Computed values

PBEsol gives a (0001) slab of lonsdaleite-type elemental tin (3.8 Å slab, dangling bonds saturated with H) an ionisation energy of 4.9 eV.

r2SCAN+D3(BJ)-ATM gives a neutral vacant chlorine site (Va_{Cl}) in ZrPCl (P3m1) ((0001) biaxial strain ε = +2.4%, 27-atom cell, relative to the pure elements) an E_form of 4.2 eV.

PBE+D3(BJ) gives neutral antisite selenium on the tellurium sublattice (Se_{Te}) in In4TeSe2S (R3m) (relative to the pure elements, supercell of 32 atoms) (remark: doubtful) an E_form of -0.6 eV.

PBE predicts that a (010) slab of Ga4PAs2Sb (Cm) (d_slab = 10.3 Å) has an E_surf of 0.5 J m-2.

MACE-MPA-0+D3(BJ) (machine-learned potential) predicts that half-Heusler titanium cobalt antimonide has a cell volume per atom of 16 Å3/atom.

PBE+D3(BJ) predicts that a free-standing 2D crystal of ordered GaSe0.625S0.375 (Cm) (1L) has an energy of cleavage of 0.3 J m-2.

PBEsol predicts that Co2Fe (Cmcm) has a cell volume per atom of 11 Å3/atom.

MACE-MPA-0 (machine-learned potential) predicts that a (111) slab of vacancy-ordered double perovskite caesium hafnium chloride (d_slab = 11.9 Å) has an E_surf of 0.1 J m-2.

PBE+D3(BJ) predicts that W2Mo2S5Se3 (P3m1) has a calculated widest band gap in the vicinity of the Fermi level of 0.375 eV and a calculated E_gap (HOMO-LUMO) of 0.375 eV.

PBEsol gives Hf3Zr2N5 (C2/m) a N(E) within ~0.4 eV of E_F of 0.314 states/eV per atom.

PBE predicts that a (0001) slab of hcp metallic silver (d_slab = 9.7 Å) has a workfunction of 4.5 eV. In experiments on Ag (phase not stated), the work function is 4.26 eV (polycrystal, not well substantiated, photoelectric).

LDA gives HfTiNb2N4 (Pmm2) a N(E) within ~0.4 eV of E_F of 0.402 states/eV per atom.